Computed values

Q: What does r2SCAN ΔSCF on r2SCAN+rVV10 geometries give for an N atom (in C12H29N3Ta; bonded to 2 C and Ta, and to Ga of the surface) of the adsorbed product of the step O-H* + Ta(NtBu)(NEt2)3 → O-Ta(NtBu)(NEt2)2* + HNEt2 on amorphous InGaZnO4 with 6.9 OH per nm² (coverage 0.86 per nm²) (remark: its lab check passed, but had no case like this; one small patch, and a learned potential made the glass; the surface is metastable, as it has a lower form; the product may have lower forms)?
A: The N 1s binding energy (referenced to the vacuum level of the adsorbate-free surface, calibrated to one measured line) is 403.27 eV.

Q: What does r2SCAN ΔSCF on r2SCAN+rVV10 geometries give for an N atom (in C6H18HfN3; bonded to 2 C and Hf, and to Ta of the surface; one of 2 alike) of the adsorbed product of the step Hf(NMe2)4 → Hf(NMe2)3* + NMe2* on pristine tantalum (110) substrate (coverage 0.81 × 10¹⁴ cm⁻²) (remark: its lab check passed, but had no case like this; the product may have lower forms)?
A: The N 1s BE (vs. E<sub>F</sub>, one-point calibration to experiment) is 398.69 eV.

Task: estimate the RPBE ΔSCF on r2SCAN+rVV10 geometries result for an N atom (bonded to 3 Si, and to Co of the surface) of intact adsorbed trisilylamine on pristine cobalt (0001) substrate (coverage 1.19 × 10¹⁴ cm⁻²) (remark: its lab check passed, but had no case like this; at best metastable, as a reacted form is lower).
Answer: N 1s BE (vs. E<sub>F</sub>, one-point calibration to experiment) 397.31 eV

Task: estimate the PBEsol ΔSCF on r2SCAN+rVV10 geometries result for an N atom (in C6H18N3Zr; bonded to 2 C and Zr; one of 2 alike) of reacted Zr(NMe2)4 (split into C6H18FN3Zr (with F from the slab, on O and Si) and C2H6N (on Si)) on α-cristobalite SiO<sub>2</sub>(101) surface with 4.9 F atoms per nm² (coverage 0.61 × 10¹⁴ cm⁻²) (remark: its lab check passed, but had no case like this; other products may be lower).
Answer: N 1s binding energy (referenced to the vacuum level of the adsorbate-free surface, calibrated to one measured line) 404.27 eV

Task: estimate the HSE06 ΔSCF result for an N atom (bonded to 3 Si at 1.72 to 1.75 Å; 0.0 Å from the defect's centre; 0.2 Å into the Si0.75Ge0.25 from the interface) at an N dangling bond (backed by two Si) (charge 0; spin moment 1 μB; 0.2 Å into the Si0.75Ge0.25 from the interface) in a stack of nitrided SiO<sub>2</sub> on Si<sub>0.75</sub>Ge<sub>0.25</sub>(110) pseudomorphic to Si (remark: atoms' shifts narrowly missed their lab check; one small model of the interface; the mean of any spin-split line; the defect has rebonded away from its first site).
Answer: N 1s core-level energy below the Si<sub>0.75</sub>Ge<sub>0.25</sub> valence band maximum, with one-point calibration to experiment 397.16 eV

Task: estimate the RPBE ΔSCF on r2SCAN+rVV10 geometries result for an N atom (in C8H21N2Si; bonded to 2 C and Si) of reacted SiH2(NEt2)2 (split into C8H21N2Si (on W) and H (on W)) on bare W(110) (coverage 0.67 per nm²) (remark: its lab check passed, but had no case like this; other products may be lower).
Answer: N 1s BE (vs. E<sub>F</sub>, one-point calibration to experiment) 398.39 eV

Task: estimate the r2SCAN ΔSCF on r2SCAN+rVV10 geometries result for a surface N atom (bonded to H and 3 Ti, and to Hf of the adsorbate; donating an H bond to Br; 0.1 Å above the adsorbate-free surface's top heavy atom; one of 3 alike) beside intact adsorbed HfBr4 on (111) surface of TiN with a full NH overlayer where the next nitrogen layer would lie (coverage 1.08 × 10¹⁴ cm⁻²) (remark: its lab check passed, but had no case like this; an idealized termination).
Answer: N 1s BE (vs. E<sub>F</sub>, one-point calibration to experiment) 396.81 eV, XPS chemical shift of N 1s from the substrate component -0.41 eV, initial-state contribution to the N 1s core-level shift relative to the substrate peak -0.86 eV and final-state term of ΔE<sub>B</sub>(N 1s) relative to the substrate peak 0.45 eV

Q: What does r2SCAN ΔSCF on r2SCAN+rVV10 geometries give for an N atom (bonded to 2 C, and to In of the surface) of intact adsorbed pyridine on bare InP(110) (coverage 0.68 per nm²) (remark: its lab check passed, but had no case like this; less sure, as electrons probably drifted into a level that the hole pulls down)?
A: The N 1s binding energy (referenced to the vacuum level of the adsorbate-free surface, calibrated to one measured line) is 404.68 eV.

Q: What does r2SCAN ΔSCF on r2SCAN+rVV10 geometries give for an N atom (in C2H6N; bonded to 2 C, and to 2 Cu of the surface) of the adsorbed product of the step Ti(NMe2)4 → Ti(NMe2)3* + NMe2* on bare Cu(100) (coverage 0.99 per nm²) (remark: its lab check passed, but had no case like this; the product may have lower forms)?
A: The N 1s BE (vs. E<sub>F</sub>, one-point calibration to experiment) is 397.82 eV.

Task: estimate the PBEsol ΔSCF on r2SCAN+rVV10 geometries result for an N atom (in C6H18N3Sn; bonded to 2 C and Sn, and to Hf of the surface) of the adsorbed product of the step O-H* + Sn(NMe2)4 → O-Sn(NMe2)3* + HNMe2 on hydroxylated m-HfO<sub>2</sub>(-111) with 2.3 terminal OH, 2.3 bridging OH and 2.3 H<sub>2</sub>O per nm² (coverage 0.76 × 10¹⁴ cm⁻²) (remark: its lab check passed, but had no case like this; the product may have lower forms).
Answer: N 1s binding energy (referenced to the vacuum level of the adsorbate-free surface, calibrated to one measured line) 403.17 eV

Task: estimate the HSE06 ΔSCF on r2SCAN+rVV10 geometries result for an N atom (bonded to 2 C and Hf, and to Ga of the surface; N-C 1.47 to 1.48 Å, N-Hf 2.52 Å, N-surface Ga 1.94 Å; one of 2 alike) of intact adsorbed Hf(NMe2)4 on beta-Ga<sub>2</sub>O<sub>3</sub> (010) (clean surface) (coverage 0.73 × 10¹⁴ cm⁻²) (remark: its lab check passed, but had no case like this; the surface is metastable, as it has a lower form; partly dissociated, with a bond stretched by over 18%; a bond of the surface opens).
Answer: N 1s binding energy (referenced to the vacuum level of the adsorbate-free surface, calibrated to one measured line) 404.49 eV

Task: estimate the HSE06 ΔSCF on r2SCAN+rVV10 geometries result for an N atom (in C8H25N4Ti; bonded to 2 C and Ti; one of 3 alike) of reacted Ti(NMe2)4 (turned into C8H25N4Ti (with H from the slab, on O)) on Si<sub>3</sub>N<sub>4</sub>(0001) (β phase, OH: 6.0 nm⁻², NH: 6.0 nm⁻²) (coverage 0.67 × 10¹⁴ cm⁻²) (remark: its lab check passed, but had no case like this; the surface is metastable, as it has a lower form; other products may be lower).
Answer: N 1s binding energy (referenced to the vacuum level of the adsorbate-free surface, calibrated to one measured line) 402.94 eV and XPS chemical shift of N 1s from the substrate component 0.04 eV

Q: What does HSE06 ΔSCF on r2SCAN+rVV10 geometries give for an N atom (in C2H6N; bonded to 2 C, and to 2 Zn of the surface) of the adsorbed product of the step SiH(NMe2)3 → SiH(NMe2)2* + NMe2* on pristine (10-10)-oriented slab of wurtzite-phase ZnO (coverage 0.75 × 10¹⁴ cm⁻²) (remark: its lab check passed, but had no case like this; the product may have lower forms)?
A: The N 1s binding energy (referenced to the vacuum level of the adsorbate-free surface, calibrated to one measured line) is 402.86 eV.

Task: estimate the r2SCAN ΔSCF on r2SCAN+rVV10 geometries result for an N atom (in C6H18N3Sn; bonded to 2 C and Sn) of the adsorbed product of the step Sn(NMe2)4 → Sn(NMe2)3* + NMe2* on bare Ge(100), with buckled dimers (p(2×2)) (coverage 0.78 per nm²) (remark: its lab check passed, but had no case like this; the product may have lower forms).
Answer: N 1s binding energy (referenced to the vacuum level of the adsorbate-free surface, calibrated to one measured line) 403.38 eV

Task: estimate the r2SCAN ΔSCF on r2SCAN+rVV10 geometries result for an N atom (in C6H18N3Ti; bonded to 2 C and Ti, and to Al of the surface; one of 2 alike) of the adsorbed product of the step Ti(NMe2)4 → Ti(NMe2)3* + NMe2* on bare AlN(10-10) (coverage 1.08 per nm²) (remark: its lab check passed, but had no case like this; the product may have lower forms).
Answer: N 1s binding energy (referenced to the vacuum level of the adsorbate-free surface, calibrated to one measured line) 403.48 eV, XPS chemical shift of N 1s from the substrate component 2.37 eV, initial-state contribution to the N 1s core-level shift relative to the substrate peak 2.08 eV and final-state term of ΔE<sub>B</sub>(N 1s) relative to the substrate peak 0.29 eV

Task: estimate the r2SCAN ΔSCF on r2SCAN+rVV10 geometries result for an N atom (bonded to 2 C, and to Pd of the surface) of intact adsorbed pyridine on pristine palladium (111) substrate (coverage 0.95 × 10¹⁴ cm⁻²) (remark: its lab check passed, but had no case like this).
Answer: N 1s BE (vs. E<sub>F</sub>, one-point calibration to experiment) 397.87 eV